* YPdO₂ in R3̄m, rhombohedral: PBEsol density ρ 6.11 g/cm³, DOS at the Fermi level 0.27 per eV per atom
* Ti₃Fe₉Si₄ in R3̄m, rhombohedral: r²SCAN density ρ 7.09 g/cm³, energy above the convex hull of competing phases 26 meV per atom, cohesive energy 5.09 eV/atom, DOS at the Fermi level 0.11 per eV per atom